According to rev-vdW-DF2, outdiffusion of atomic oxygen at the cobalt/silicon-terminated CoSi(100) surface (least strongly bound atom of the O adlayer (5.1 nm⁻², 4 per cell), from its lowest-energy site within 2.15 Å below the surface to its lowest-energy adsorption site, other adatoms remaining on the surface) (remark: not checked against measurements; rough, as the saddle is mainly a motion of other atoms; the saddle leads to a state with another adatom moved) has a ΔZPE‡ of -0.03 eV and a pre-exponential factor at 300 °C of 8.1e+12 s⁻¹.

At the rev-vdW-DF2 level, outward S diffusion at stepped Rh(211) (1.4 S/nm², subsurface (≤ 2.15 Å deep) → surface, most stable site of each) (remark: not checked against measurements; a host atom moved far off its site; rough, as the saddle is mainly a motion of other atoms; the saddle leads to a state with a displaced host atom) shows a ΔZPE‡ of -0.02 eV and a pre-exponential factor at 300 °C of 7.2e+12 s⁻¹.